Calculated properties

[LAK ΔSCF on r²SCAN geometries] low-density non-crystalline InGaZnO4 (mass density 4.75 g/cm³), metal with a share of the trapped electrons at an O vacancy holding one H (charge -1; with two electrons trapped on metals) (remark: not checked against measurements; a learned potential made the glass; some sites may ionize in a larger cell; some sites aren't minima in HSE06; some sites include a lasting rearrangement of the glass; most sites are probably less stable than at charge +1): 1σ width of the In 3d core-level shift (CLS) distribution for the 26 sites where that species is In = 0.44 eV
[LAK ΔSCF on r²SCAN geometries] amorphous multicomponent oxide with In, Ga and Zn cations in a mole ratio of 1:1:2, metal with a share of the trapped electrons at interstitial H (charge -1; with two electrons trapped on metals) (remark: not checked against measurements; a learned potential made the glass; some sites may ionize in a larger cell; some sites aren't minima in HSE06; most sites include a lasting rearrangement of the glass; most sites are probably less stable than at charge +1): 1σ width of the In 3d core-level shift (CLS) distribution for the 20 sites where that species is In = 0.29 eV